Compound & System & Functional & Mean Er bond length [angstrom] \\
\hline
HfO$_{2}$ (polar orthorhombic Pca2₁) doped with Er on 6.25% of the cation sublattice and charge-balanced by vacancies on 1.56% of O sites & (111)-oriented film at +2% biaxial strain, single Hf$_{30}$Er$_{2}$O$_{63}$ special quasirandom structure & r2SCAN+rVV10 & 2.262 \\